## Cd2SnGeP4 [Aem2]
r2SCAN meta-GGA results
remark: doubtful: it includes the strain energy of another functional's geometry
total energy with respect to the I-4-ordered phase: 29.77 meV atom⁻¹